MoSSe in P-6m2, +1% uniaxial strain along [11-20] by GFN1-xTB (tight binding) (remark: doubtful: it relaxed to a cell whose proportions differ from the given one's by over 8%) → electron effective mass 0.80 m_e